Calculations on wurtzite AlN with Sc on 16.7% of the cation sites ((0001) film at +1% biaxial strain, one quasi-random Al40Sc8N48 cell, uniform polarization reversal through the layered hexagonal structure) with LDA (remark: not checked against measurements) yield a ferroelectric switching energy barrier of 217.7 meV per formula unit and an energy difference between the reversed and initial states at fixed dopant positions of 0.8 meV per formula unit. Calculations on a Zn atom (bonded to 5 O; 3.46 Å from the defect) at an O vacancy holding one H (charge +1; as H on metal; the missing O was bonded to 2 In and 2 Zn; nearest metals Zn at 2.0 Å, Zn at 2.0 Å, In at 2.1 Å, Zn at 3.2 Å and Ga at 3.3 Å) in amorphous InGaZnO4 quenched at 270 K/ps with HSE06 on r2SCAN geometries (remark: such values missed their lab check; a learned potential made the glass; includes a lasting rearrangement of the glass) yield a nuclear quadrupole coupling constant C_Q of ⁶⁷Zn of -16.5 MHz. With CCSD(T)//PBE0-D3(BJ), we obtain for the gas-phase reaction TaBr2 → TaBr + Br (remark: a ground state's spin is unsure; spin-orbit coupling is treated only roughly) a BDE_298 of 453.3 kJ mol⁻¹. With RPBE-D3//r2SCAN+rVV10, we obtain for CF3 adsorbed on Si(100)-(2×1), with one OH and one H on each dimer, and every OH on the same side of the row (coverage 0.85 per nm², reacted: split into CF2 (on Si) and F (on Si), 1 C-F bond opened) (remark: not checked against measurements; other products may be lower) an energy change on reactive adsorption of the gas-phase molecule (negative if exothermic) of -1.87 eV. With r2SCAN with semicore states, we obtain for an O atom (bonded to 2 In and 2 Zn at 1.96 to 2.25 Å) in a-InZnO (In:Zn = 1:1) (pristine, quenched model 3) (remark: such values missed their lab check; a learned potential made the glass) a ¹⁷O NMR quadrupolar coupling parameter C_Q of 3.78 MHz. Calculations on SiCl3* → SiCl2* + Cl* on Rh(111) with optB88-vdW//rev-vdW-DF2 (remark: the same calculation in rev-vdW-DF2 missed its lab check) yield an activation barrier relative to the adsorbed reactant of 0.13 eV. With r2SCAN+rVV10, we obtain for substitutional defect (NH2)_S in an unsupported 2H-MoS2 monolayer (remark: not checked against measurements) a formation energy when neutral (from N2 gas, H2 gas and α-S) of 1.27 eV. With r2SCAN+rVV10 with PBEsol's Born charges and ε∞, we obtain for anatase TiO2 co-doped with 2 Sc and 1 W on Ti sites per 8 formula units (minimum-energy arrangement among those tried, cell and ions relaxed to zero stress, Cm, a ≤ b along the undistorted anatase axes, single-domain state, fixed cell, 0 K) (remark: this method missed its lab check; a very soft mode makes the permittivity uncertain along one axis; functionals disagree over twofold along one direction; functionals disagree on whether it's polar; the cell is polar, so this may be a frozen ferroelectric's response) a directionally averaged static relative permittivity ε_r of 128, a total (electronic + ionic) dielectric constant along a of 286, a static dielectric tensor component ε_bb of 75.3 and a total (ionic + electronic) dielectric constant in the c direction of 21.1.